| formula | symmetry | functional | formation energy [eV/atom] | measured |
|---|---|---|---|---|
| C₁₇H₁₅ClO₂ | P2₁ | r2SCAN+rVV10 | -0.12 | - |
| NbCuS₃ | Pnma | r²SCAN | -0.90 | - |
| orthorhombic CrB | - | r²SCAN | -0.42 | formation enthalpy = -75.4 kJ/mol (orthorhombic) |
| BiAgSr | P6₃/mmc | r2SCAN+rVV10 | -0.71 | - |